DFT results

crystal  case  theory  remark  E − E_ref (ref.: bulk monoclinic P21/c with isolated H2O at 0 K) [meV per cation]
free-standing Hf0.5Zr0.5O2 slab (parent phase: tetragonal P42/nmc, orientation: (100), cation layers: 8)  3.6 x 3.6 x 5.2 Å reference cell for hkl, interleaved Hf and Zr planes, top and bottom surfaces each with 4 H2O adsorbed per 37 Å² cell  one-shot HSE06 on r2SCAN+rVV10 orbitals and geometries  not checked against measurements; it may have no barrier to the lower form; only metastable  14.4
a free-standing (101) film of 8 cation layers cut from monoclinic (P21/c) ZrO2  with 2 H2O taken up on each face per 42 Å² cell  LDA on r2SCAN+rVV10 geometries  not checked against measurements  72.8